{"compound": "neon", "space_group": "Im3̄m", "system": "external pressure of 2 GPa", "method": "r2SCAN meta-GGA", "computed band-gap energy [eV]": 13.51, "experiment": "Ne (solid, Fm-3m) at ambient pressure: band gap = 21.42 eV (exciton absorption spectrum)"}
{"compound": "Mg₃Cd₃Se₄Te₂", "space_group": "P3m1", "method": "DFT-LDA", "electron band mass [m_e]": 0.10}